compound	system	functional	remark	¹⁷O quadrupolar coupling constant C_Q [MHz]
amorphous InGaZnO₄ cooled from the melt at 3 K/ps	O atom (bonded to 1 In, 1 Ga and 1 Zn; 3.83 Å from the defect) at interstitial H (charge -1; as a hydroxyl; nearest metals Ga at 2.3 Å, Zn at 2.5 Å, Zn at 2.6 Å, In at 3.0 Å and Zn at 3.1 Å)	LAK on r2SCAN geometries	such values missed their lab check; a learned potential made the glass; it may ionize in a larger cell; metals trap two of the electrons, and in HSE06 such forms are almost never as stable as charge +1	5.42